Simulation summary

Task: estimate the r2SCAN result for intermetallic La12Rh2Ir5 [C2/m, No. 12].
Answer: average Bader volume per La atom 27.7 Å3, average Bader volume per Rh atom 30.7 Å3 and average Bader volume per Ir atom 37.5 Å3

Task: estimate the r2SCAN result for KRuIO6 [P312].
Answer: volume 15.5 Å³ per atom

Q: What does r2SCAN+rVV10 give for CuSb6O8(SO4)2 [P-1, No. 2]?
A: The single-crystal elastic constant C11 is 73.9 GPa, the single-crystal elastic constant C12 is 39.0 GPa, the single-crystal elastic constant C13 is 18.8 GPa, the single-crystal elastic constant C22 is 91.4 GPa, the single-crystal elastic constant C23 is 29.9 GPa and the single-crystal elastic constant C33 is 74.7 GPa.

Task: estimate the r2SCAN result for intermetallic BaCaZn3 [Cmcm, No. 63].
Answer: product of resistivity and electron mean free path along the least favourable axis 22.3 ×10⁻¹⁶ Ω m²